- CoSbAsO6 (space group P-31c): r2SCAN+U rms displacement along one axis at 0 K (Co) 0.042 Å, rms displacement along one axis at 0 K (Sb) 0.029 Å, rms displacement along one axis at 0 K (As) 0.032 Å, rms displacement along one axis at 0 K (O) 0.051 Å
- ordered InTe$_{0.5}$S$_{2.5}$ (space group P1), n-type carriers: r2SCAN with spin–orbit coupling highest power factor over relaxation time (300 K) 10 ×10¹⁰ W/(m K² s), highest power factor over relaxation time (600 K) 21 ×10¹⁰ W/(m K² s), highest power factor over relaxation time (900 K) 28 ×10¹⁰ W/(m K² s)